First-principles data

ZrAg4As3 (P21/c); r2SCAN+rVV10; E_f: -0.32 eV per atom